DFT results

r2SCAN on HSE06 geometries predicts that a Rh atom occupying a Ti lattice site in rutile titania in P42/mnm, tetragonal (charge +2, spin 3/2, about C2 symmetry, nucleus: O with 3 Ti at 1.93 to 1.99 Å, 4.5 Å from the atom with the most spin, mean of 4 alike) (remark: the ground state is unsure) has a spin density integrated over the atom's Voronoi cell of 0.012 electrons.
r2SCAN meta-GGA gives 3C-SiC (F-43m) with Ti on 3.12% of the C sites (1.5×10²¹ cm⁻³) (periodic array of neutral dopants, at the undoped r2SCAN lattice, site symmetry 3m, no spin-orbit coupling) (remark: not checked against measurements) a calculated undoped host band gap of 1.720 eV and a calculated energy gap between the highest occupied and lowest unoccupied bands of the doped cell on the k-point mesh of 0.164 eV.
HSE06 on r2SCAN+rVV10 geometries predicts that tetragonal (P42/nmc) HfO2 with Y on 12.5% of the cation sites and compensating vacancies on 3.12% of the O sites (clamped to the polar phase's (111) plane at 0% biaxial strain, in its own lowest orientation, one quasi-random Hf28Y4O62 cell) (remark: not checked against measurements; the tetragonal cell is distorted, and is tetragonal only on average) has a highest occupied energy level vs. that of the ferroelectric Pca2_1 film, aligned on the anions of -0.02 eV and an E_CBM − E_CBM(polar Pca21 film), aligned at the anions of 0.60 eV.
r2SCAN+rVV10 predicts that a wurtzite-phase Al0.67Sc0.33N (0001) layer between two grounded Ti-terminated TiN (111) contacts (8 cation planes thick, ordered alloy with zigzag chains of the rarer cation, rock-salt TiN strained to fit the film, abrupt single-domain model, with 1/3 N removed and 1/3 O added for each outermost cation at its top interface, polarized toward the top interface) (remark: not checked against measurements; the electrode is strained by up to 5.6%) has an out-of-plane polarization change ΔPz from the layered hexagonal phase to the film-center structure at zero field of 107.4 μC/cm2, an electric displacement D at the film center of 107.9 μC/cm2 and an out-of-plane lattice strain in the center of the film relative to bulk under the same in-plane strain of 0.3 %.
r2SCAN meta-GGA gives a defect pair of a H interstitial defect and a Ca atom occupying an Al lattice site in wurtzite aluminum nitride (charge state 0) (remark: such values missed their lab check) an initial-state chemical shift of the nitrogen 1s binding energy for one atom 0.6 Å from the centre of the defect, referenced to the perfect lattice of 1.04 eV, an initial-state chemical shift of the nitrogen 1s binding energy for one atom 3.0 Å from the centre of the defect, referenced to the perfect lattice of 0.42 eV, an initial-state N 1s core-level binding-energy shift relative to the perfect crystal, averaged over 2 atoms 3.2 Å from the defect center (3rd highest value among 3 site types at that distance) of -0.94 eV, an initial-state N 1s core-level binding energy shift relative to the pristine crystal for an atom 3.2 Å from the defect center (2nd highest value among 3 inequivalent site types at that distance) of -0.70 eV, a nitrogen 1s initial-state chemical shift in binding energy, referenced to the perfect host and averaged over the 2 atoms in the highest-valued of 3 distinct sets located 3.2 Å from the centre of the defect of 0.10 eV and a ΔEB(N 1s) relative to the perfect crystal (initial state, mean of 2 atoms 3.3 Å from the defect centre) of 0.15 eV.
r2SCAN + one-dimensional multiphonon theory with HSE06 coupling predicts that a defect pair of an O interstitial defect and an O atom occupying a N lattice site in beta-silicon nitride in P63/m, hexagonal (on N bonded to 3 Si at 1.73 Å on average, magnetization 1 μB per cell at charge 0 and 0 μB per cell at charge -1) (remark: from an extrapolated curve; near or past the s-wave limit, so it only shows fast capture; such values missed their lab check badly, and real capture can be far faster) has a hole capture cross section by direct multiphonon emission at 300 K for the defect in charge state -1 of 4.1e-14 cm².
LAK on r2SCAN geometries predicts that a Zn atom (bonded to 4 O; 3.93 Å from the defect) at an O vacancy (charge 0; the missing O was bonded to 2 In and 2 Zn; nearest metals In at 1.7 Å, Zn at 2.1 Å, Zn at 2.4 Å, In at 2.6 Å and Zn at 3.2 Å) in amorphous In-Zn oxide (In:Zn = 1:2) (remark: such values missed their lab check; a learned potential made the glass; it may ionize in a larger cell) has a nuclear quadrupole coupling constant C_Q of ⁶⁷Zn of 22.8 MHz.
optB88-vdW//rev-vdW-DF2 predicts that Rh(hfac)(CO)2 adsorbed on Rh(211) precovered with 5.6 Al per nm² (1.78 nm² cell, hfac: hexafluoroacetylacetonate) (remark: the same calculation in rev-vdW-DF2 missed its lab check on clean surfaces; it may split as it lands) has an Ead (negative = bound) of -5.57 eV.
HSE06 ΔSCF on r2SCAN+rVV10 geometries predicts that an F atom (in a molecule with no bond to the surface; bonded to Br) of intact adsorbed BrF3 on hydroxylated α-cristobalite SiO2(101) (single silanols, 4.9 OH/nm²) (coverage 0.61 × 10¹⁴ cm⁻²) (remark: its lab check passed, but had no case like this; less sure, as electrons probably drifted into a level that the hole pulls down) has a F 1s BE (vs. E_vac of the adsorbate-free surface, one-point calibration to experiment) of 692.29 eV.
r2SCAN meta-GGA predicts that interstitial O in amorphous In-Ga oxide (In:Ga = 1:1) (at a site where it rests at charge 0 as a peroxide ion, with O bonded to In at 2.26 Å, In at 2.31 Å, In at 2.41 Å, and O bonded to In at 2.16 Å, In at 2.30 Å) (remark: a learned potential made the glass; not checked against measurements, and a related check on crystals missed; a single hole may be bound too weakly; one site in one model; a lower form of another sort isn't counted) has a (0/−) CTL below the CBM of 0.75 eV, a (−/2−) CTL below the CBM of 1.23 eV, a (0/−) CTL above the VBM of 0.72 eV and a (−/2−) CTL above the VBM of 0.25 eV.
PBEsol ΔSCF on r2SCAN+rVV10 geometries predicts that a surface Hf atom (bonded to 6 O, and to Cl of the adsorbate; 1.1 Å below the adsorbate-free surface's top heavy atom) beside reacted HCl (split into Cl (on Hf) and H (on O)) on monoclinic HfO2(001) hydroxylated to 7.6 bridged OH groups/nm² (coverage 0.95 × 10¹⁴ cm⁻²) (remark: its lab check passed, but had no case like this; other products may be lower; less sure for a transition metal in a compound) has a XPS chemical shift of Hf 4f7/2 from the substrate component of 0.41 eV.
r2SCAN meta-GGA predicts that a Pt atom occupying a Si lattice site in NiSi2 (nickel disilicide) in Fm-3m, cubic has a Bader charge on Pt of -0.98 e, a magnetic moment on the Pt atom of 0 μB, a defect relaxation volume of -1.5 Å3, a nearest Pt–Si separation of 2.56 Å and a nearest Pt–Ni separation of 2.57 Å.
PBEsol on r2SCAN geometries gives Mg on Ta's site in amorphous Ta75Si25 (mean over sites) (remark: not checked against measurements; a learned potential made the glass; some hops end in hardly any well; sites were chosen for an easy hop of the host's atom) an energy barrier for hopping into an adjacent Ta vacancy of 0.13 eV and a vacancy-hop activation energy relative to Ta self-diffusion (migration barrier difference minus binding energy) of -0.67 eV.
r2SCAN meta-GGA gives Re in P63/mmc a bulk DOS at the Fermi level of 0.708 states/(eV atom).
r2SCAN on HSE06 geometries gives a defect pair of a F atom occupying a C lattice site and a C-on-Si antisite in 4H-silicon carbide (4H polytype, charge +2, spin 1/2, on the hexagonal site of Si and the quasi-cubic site of C, about Cs symmetry, nucleus: Si with 4 C at 1.87 to 1.92 Å, 2.69 Å from the atom with the most spin, mean of 2 alike) (remark: the isotropic part lacks core polarization) a ²⁹Si a_iso of -76.6 MHz and a silicon-29 dipolar hyperfine coupling constant (A∥ − A_iso)/2 of -4.52 MHz.
r2SCAN+rVV10//rev-vdW-DF2 predicts that the surface reaction C2H5* + O* ⟶ C2H4* + OH* on the Ir(100) slab (remark: not checked against measurements) has a reaction energy with each species adsorbed separately of -0.71 eV.
r2SCAN meta-GGA gives a defect pair of a H interstitial defect and an O atom occupying a S lattice site in 2H-molybdenum disulphide (2H polytype, at the measured lattice, charge 0, Cs symmetry, atom: the defect's H, with 1 O as neighbours) an ωE (stiffest axis, all other atoms clamped) of 3441 cm^-1, a ν̃_E (intermediate-stiffness axis, all other atoms fixed) of 759 cm^-1 and a ν̃_E (softest axis, all other atoms fixed) of 613 cm^-1.
rev-vdW-DF2 predicts that solid Mg(C5Me5)(C2H12B2N)(thf) (C2H12B2N has SMILES [BH3-][N+]([BH3-])(C)C) (4 formula units per primitive cell of the P21/c molecular crystal) has an average length of the Mg–O bonds of 2.086 Å, an average length of the Mg–C bonds of 2.407 Å, an average length of the Mg–B bonds of 2.507 Å, a shortest non-bonded C...H distance between molecules of 2.59 Å, a shortest non-bonded C...B distance between molecules of 3.36 Å and a shortest non-bonded B...H distance between molecules of 2.95 Å.
optB88-vdW//rev-vdW-DF2 gives the reaction Hacac* → acac* + H* on Al/Ru-terminated RuAl(110) (Hacac: acetylacetone (enol), acac: acetylacetonate) (remark: not checked against measurements) a reaction energy with each species adsorbed separately of -0.79 eV.
HSE06 hybrid DFT gives a Ta atom occupying a Zr lattice site in baddeleyite (zirconium dioxide) (charge 0, spin 1/2, about C1 symmetry, nucleus: Zr with 7 O at 2.05 to 2.28 Å, 3.44 Å from the atom with the most spin) (remark: hardly checked against measurements for such a metal; the isotropic part lacks core polarization) a ⁹¹Zr anisotropic hyperfine coupling constant b (A∥ = a + 2b) of 0.65 MHz.
r2SCAN+rVV10 predicts that hexafluorobutadiene adsorbed on fluorinated bixbyite Y2O3(111), with 3.1 bridging F per nm² (coverage 0.52 per nm², reacted: split into C4F4 (on O and Y) and 2 × F (on Y), 2 C-F bonds opened) (remark: not checked against measurements; other products may be lower) has an energy change on reactive adsorption of the gas-phase molecule (negative if exothermic) of -3.78 eV.
rev-vdW-DF2 gives SiH3 adsorbed on silicon-terminated NbSi2(10-12) after deposition of 13.7 at./nm² of silicon (lateral cell area: 1.53 nm²) (remark: this method missed its lab check on clean surfaces; the layer has a lower arrangement that the search missed) an energy of formation from SiH4(g) and H2(g) of -0.67 eV and a change in adsorption energy relative to the clean surface (positive = weaker binding) of 0.24 eV.
ωB97M-V//ωB97X-D3(BJ) predicts that the pre-reaction complex of the gas-phase abstraction Sc(N(CH3)2)3 + H → Sc(CH3NCH2)(N(CH3)2)2 + H2 (doublet spin state) (remark: not checked against measurements) has a H − H(separated reactants) at 298 K of -83.5 kJ mol⁻¹.
HSE06//r2SCAN+rVV10 predicts that a reconstructed hydroxylated tetragonal SrTiO3(001), SrO-terminated, with OH bridging two Sr and lattice OH, after replacing 3.3 OH per nm² by F (A = 1.21 nm² per surface cell) has a modification-induced vacuum level shift, measured against the potential deep inside the slab of 1.18 eV.